Q: What does DFT-PBEsol give for KLiTa2O6 in Pmm2, orthorhombic?
A: The lattice constant a is 3.971 Å, the lattice constant b is 7.938 Å and the lattice constant c is 3.985 Å.

Task: estimate the DFT-PBE result for cadmium-site indium in ordered Cd0.5Zn0.5O in Pmm2, orthorhombic (25% In-doped, at a (100) biaxial strain of +1% (ordered structure's axes)).
Answer: lattice constant a 3.388 Å, lattice constant b 3.458 Å, lattice constant c 5.018 Å, mean distance from the doped site to its 4 nearest neighbours 2.148 Å and change in volume per atom 0.585 %